Calculations on a freestanding 3.15-nm-thick (100)-oriented thin film of AlOs (space group Pm-3m) (21 atomic layers, both faces Al-terminated, 300 K, current along [010], by projection on atomic spheres) with r²SCAN yield a fraction of the ballistic conductance carried by surface states (more than 75% of their weight within 5 Å of the surface) of 2 %.

With r²SCAN, we obtain for a freestanding 5.05-nm-thick (110)-oriented thin film of RhAl (rhodium aluminide) (space group Pm-3m) (24 atomic layers, 300 K, current along [001], by projection on atomic spheres) a fraction of the ballistic conductance carried by surface states (more than 75% of their weight within 5 Å of the surface) of 12 %.